evGW@r²SCAN predicts that Ga1 O2 Sc1 Se1 [P4mm] has a theoretical band gap Eg of 3.36 eV. CAM-B3LYP predicts that B2 Lu1 O6 Sc1 [R-3] has a theoretical band gap Eg of 9.96 eV. hybrid DFT (HSE06) predicts that Cu1 Nb1 O3 [C2/m] has a theoretical band gap Eg of 2.36 eV. When it is measured, the band gap is 2.0 eV (approximate value). DFT-LDA predicts that Ge1 O4 Pb1 [I41md] (using the SnGeO4 cell parameters) has a theoretical band gap Eg of 0.63 eV. DFT-LDA predicts that Cd1 Li2 S1 Se2 Si1 Te1 [Cm] (+2.4% (001) biaxial strain) has a theoretical band gap Eg of 1.21 eV. DFT (r2SCAN) gives Cu5 Rh1 [P4/mmm] a theoretical band gap Eg of 0.00 eV. hybrid DFT (HSE06) predicts that N3 Sc1 Y2 [Immm] has a theoretical band gap Eg of 1.02 eV. hybrid DFT (HSE06) gives Ga1 Sb3 Se4 Te2 [R3m] (+1.6% (0001) biaxial strain) a theoretical band gap Eg of 0.28 eV.